B2NSb (space group R3m)
functional: PBEsol
formation energy: 0.69 eV per atom

TaPtTe₄ (space group No. 12)
functional: rev-vdW-DF2
formation energy: -0.19 eV per atom

ordered TlSn₀.₅Ge₀.₅Cl₃ (space group No. 6)
functional: MS2
remark: doubtful: it includes the strain energy of another functional's geometry
formation energy: -0.97 eV per atom

HfSi₇C₈ (space group No. 156)
functional: AM05
remark: doubtful: it includes the strain energy of another functional's geometry
formation energy: -0.17 eV per atom

Cr₅In₃Ge (space group No. 165)
functional: PBE
formation energy: 0.41 eV per atom

ordered SrHf₀.₅Zr₀.₅O₃ (space group No. 123)
functional: MACE-MPA-0 (machine-learned potential)
formation energy: -3.44 eV per atom

C₇Sn (space group No. 156)
functional: PET-OMat-S (machine-learned potential)
formation energy: 0.91 eV per atom

Ti4Pt3NiGe4 (space group R3m)
functional: LDA
remark: doubtful: it includes the strain energy of another functional's geometry
formation energy: -0.83 eV per atom

CdGe₂SiS₅ (space group No. 8)
functional: PBE
formation energy: -0.26 eV per atom

PdNi3 (space group Fm-3m)
functional: PBE
remark: doubtful: it includes the strain energy of another functional's geometry
formation energy: 0.14 eV per atom

Zr₃NbN₄ (space group No. 139)
functional: MACE-MPA-0 (machine-learned potential)
formation energy: -1.55 eV per atom

MgFe₃Se₄ (space group No. 115), in the ferromagnetic phase
functional: r2SCAN
remark: doubtful: it includes the strain energy of another functional's geometry
formation energy: -0.32 eV per atom

InB₃Sb₄ (space group No. 25)
functional: PET-OMAD-S (machine-learned potential)
formation energy: 0.40 eV per atom

CdAs (space group No. 194)
functional: PET-MAD-S 1.6 (machine-learned potential)
remark: doubtful: it relaxed to a cell whose proportions differ from the given one's by over 8%
formation energy: 0.11 eV per atom

Ti3Mn3Sn2 (space group P-6m2)
functional: MACE-MPA-0 (machine-learned potential)
formation energy: -0.12 eV per atom

ordered In₀.₅Ga₀.₅P₀.₅Sb₀.₅ (space group No. 46)
functional: PBEsol+D3
formation energy: -0.12 eV per atom

GeSn₂N₄ (space group No. 11)
functional: PBE
remark: doubtful: it includes the strain energy of another functional's geometry
formation energy: 0.35 eV per atom

LiZn₃SbO₆ (space group No. 167)
functional: PBE
remark: doubtful: it includes the strain energy of another functional's geometry
formation energy: -1.27 eV per atom

MoHfCN (space group No. 123)
functional: SevenNet-l3i5 (machine-learned potential)
formation energy: -0.64 eV per atom

beta-AlGaO₃ (space group No. 12)
functional: PBE
formation energy: -2.43 eV per atom

SmVB₄ (space group No. 55)
functional: PBE
formation energy: -0.64 eV per atom

ordered Ge₀.₂₅Si₀.₇₅O₂ (space group No. 150), P321 site ordering, fraction of unlike pairs = 12%
functional: WC
remark: doubtful: it includes the strain energy of another functional's geometry
formation energy: -2.35 eV per atom

ZnSnO₂ (space group No. 74)
functional: LDA
remark: doubtful: it includes the strain energy of another functional's geometry
formation energy: -1.39 eV per atom

ordered AlP₀.₅As₀.₂₅Sb₀.₂₅ (space group No. 25)
functional: PET-OMat-S (machine-learned potential)
formation energy: -0.43 eV per atom